Computed values

- O replacing one Ni atom in the topmost atomic layer of the Ni-terminated (100) surface of δ-Ni₂Si, O relaxes to an off-site position, axes chosen so that b < a < c: r2SCAN+rVV10 on rescaled rev-vdW-DF2 geometries (remark: the same calculation in rev-vdW-DF2 missed its lab check on pure metals) E_seg (vs. equivalent site 4.4 Å deep, negative when this site is preferred) -2.25 eV
- diamond-cubic Ge [Fd-3m], N on Ge's site next to interstitial H, in its lowest form at each charge: DD-r2SCAN relaxation volume in charge state -1 with the Fermi level at the valence band maximum -5.2 Å3, Ω_rel for q = -1 with EF at the conduction-band minimum -13.0 Å3
- bare TiN(100), reaction Ru(EtCp)(dmpd) → Ru(EtCp)* + dmpd* (Ru(EtCp)(dmpd) = (2,4-dimethylpentadienyl)(ethylcyclopentadienyl)ruthenium) at a full inhibitor layer of ethanol (bound by EtOH → C2H5O* + ½ H2; 6.7 per nm²), 1.78 nm² cell, gas at 10 Pa: transition-state theory on r2SCAN+rVV10 (remark: not checked against measurements; a surface atom is drawn up, over an unknown barrier; from a constrained structure, not a true saddle; with estimated vibrations) lg(A/s⁻¹) for the forward reaction of the adsorbed reactant, T = 250 °C 13.6, log10 of the first-order rate constant for reaction of the adsorbed species, in s⁻¹, at 250 °C -55.0
- bare RuAl(110), surface Ru atom (bonded to 6 Al and 4 Ru, and to O of the adsorbate; level with the adsorbate-free surface's top heavy atom) beside intact adsorbed HCOOH, coverage 1.00 per nm²: RPBE ΔSCF on r2SCAN+rVV10 geometries (remark: its lab check passed, but had no case like this; its calibration, in a metal, may not carry over; at best metastable, as a reacted form is lower) BE(Ru 3d5/2) relative to the Fermi edge with single-line experimental calibration 278.69 eV
- SiH3 adsorbed on Ni/Si-terminated NiSi(111) precovered with 1.3 (Cp) per nm², 1.54 nm² cell: r2SCAN+rVV10//rev-vdW-DF2 (remark: the same calculation in rev-vdW-DF2 missed its lab check on clean surfaces; the clean surface's cell may differ in width) change in adsorption energy relative to the clean surface (positive = weaker binding) -0.01 eV
- amorphous HfO2 on amorphous Al2O3, Al atom (bonded to 3 O at 1.81 to 1.84 Å and 1 Hf at 2.90 Å; 1.6 Å from the defect's centre; 1.2 Å into the amorphous Al2O3 from the interface) at an O vacancy (charge 0; 0.5 Å into the amorphous Al2O3 from the interface) in a stack: HSE06 ΔSCF (remark: atoms' shifts narrowly missed their lab check; one small model of the interface; the frozen core made Al's shifts 12% off in test molecules) Al 2p core-level shift (CLS) referenced to the same atom in the defect-free cell -1.24 eV
- gas-phase reaction Mo(EtCp)(CO)2(NO) → Mo(EtCp)(CO)(NO) + CO: ωB97M(2)//PBE0-D3(BJ) (remark: this method missed its lab check) BDE at 298 K 208.7 kJ mol⁻¹
- amorphous In-Zn mixed oxide with a molar In-to-Zn ratio of 1:5, Zn atom (bonded to 4 O; 3.19 Å from the defect) at an O vacancy (charge 0; the missing O was bonded to 3 In; nearest metals In at 1.8 Å, In at 1.9 Å, In at 2.3 Å, Zn at 3.1 Å and Zn at 3.2 Å): HSE06 on r2SCAN geometries (remark: such values missed their lab check; a learned potential made the glass; the sign means little, as η is near 1) ⁶⁷Zn quadrupolar coupling constant C_Q -19.4 MHz
- baddeleyite (zirconium(IV) oxide), As atom occupying a Zr lattice site, defect charge -1, conc. 1E20 cm-3, w/o free-carrier scattering, directional avg.: HSE06 (partly with r2SCAN force constants) + T-matrix and Boltzmann transport (remark: the same calculation in r2SCAN missed its lab check on dopants that give free carriers; the host's anharmonic force constants fit less well than usual) lattice thermal conductivity κL at room temperature in the mass-only approximation for defect scattering 11.1 W/(m K)
- Pt (platinum) [Fm3̄m], vacancy-trapped oxygen, O at a site neighboring 3 Pt: r²SCAN (remark: not checked against measurements; run without spin, though r2SCAN would give the crystal moments) ZPE-uncorrected E_bind(O_i–vacancy) with attraction taken as positive 0.99 eV, E_bind(O_i–vacancy) incl. ZPE (attraction positive) 1.00 eV
- reaction Ru(acac)3* + H* → Ru(acac)2* + Hacac* on Ru(10-15), Hacac: acetylacetone (enol), acac: acetylacetonate: harmonic transition-state theory on RPBE//rev-vdW-DF2 (remark: a lower path, on which other bonds change too, may exist; the barrier may be far too high, as the path may not begin at the reactant's lowest pose; only an estimate, as no saddle converged) log10(kf/s⁻¹) at 200 °C, per site at unit coverages -8.9, log10(kf/s⁻¹) at 300 °C, per site at unit coverages -5.1, log10(kf/s⁻¹) at 400 °C, per site at unit coverages -2.4, log10 kb (s⁻¹ per site, unit coverages) at 300 °C -14.0
- gaseous SeMe(SiH3), name: methyl(silyl)selenium: ωB97X-D3(BJ) zero-point energy EZP 1.730 eV
- adsorbate-free Ir (111) facet, surface Ir atom (bonded to H and 9 Ir; level with the adsorbate-free surface's top heavy atom; one of 2 alike) beside reacted SiH3Cl (split into ClSi (on Ir) and 3 × H (on Ir)), adsorption density 0.98 nm⁻²: PBEsol ΔSCF on r2SCAN+rVV10 geometries (remark: its lab check passed, but had no case like this; other products may be lower) BE(Ir 4f7/2) relative to the Fermi edge with single-line experimental calibration 60.37 eV, binding energy offset of the iridium 4f7/2 photoemission peak from the substrate's own peak -0.44 eV
- CF₃COOH/fluorinated α-Al₂O₃(0001) (15.3 bridging F nm⁻²), molecular adsorption, coverage 0.73 nm⁻²: RPBE-D3//r2SCAN+rVV10 (remark: not checked against measurements) adsorption energy, defined as E(adsorbate/surface) − E(surface) − E(free adsorbate) -0.25 eV
- La-substituted polar orthorhombic Hf₀.₅Zr₀.₅O₂ with La on 6.25% of cation sites and 1.56% of the O sites vacant to compensate it, (111) film with εxx = εyy = +2% in the film plane, one quasirandom Hf₁₅Zr₁₅La₂O₆₃ supercell, monodomain, index 1 for the long axis, index 3 for the polarization direction relative to fluorite: GGA-PBEsol (remark: not checked against measurements) e33 piezoelectric coefficient -1.48 C m⁻², e31 piezoelectric coefficient -2.62 C m⁻², e32 piezoelectric coefficient -2.14 C m⁻², e15 piezoelectric coefficient -0.41 C m⁻², e24 piezoelectric coefficient 0.71 C m⁻²
- aqueous protolytic equilibrium [Cr(OH)(H₂O)₅]²⁺ ⇄ [Cr(OH)₂(H₂O)₄]⁺ + H⁺: LC-ωPBE-D3(BJ)/SMD//B3LYP-D4 with no outer waters and a literature proton hydration energy (remark: the same calculation in ωB97M-V/SMD missed its lab check; the method's mean absolute error on like measurements is 4.1 log units) acid dissociation constant (pKa) at 25 °C 2.6